ordered Hf2.5Ti0.5Fe2 [P4/mmm] was studied in r2SCAN, where its 5d-projected electron count per Hf site in the occupied bands equals 3.2, its occupied Hf 5d band center relative to the Fermi level equals -2.23 eV, its 3d-projected electron count per Ti site in the occupied bands equals 2.9, its occupied Ti 3d band center relative to the Fermi level equals -1.13 eV, its 3d-projected electron count per Fe site in the occupied bands equals 6.9 and its occupied Fe 3d band center relative to the Fermi level equals -1.65 eV.

The 119Sn nuclear gamma resonance (NGR) spectrum of Sn6Ca10F [I-42m] was studied in r2SCAN, where its ⟨δ⟩ relative to CaSnO3 or SnO2 equals 1.87 mm/s.

ZnRh6Mo [P4/mmm] was studied in r2SCAN, where its L* equals 89, its CIELAB a* (+ red, − green) equals -2, its CIELAB b* (+ yellow, − blue) equals 1 and its CIELAB chroma C* equals 2.

Within r2SCAN + spin-orbit coupling, FeV12Si3 [Pmmm] is found to have a MAE per unit volume of 0.020 MJ/m³ and an E_MCA of 0.025 meV per magnetic atom.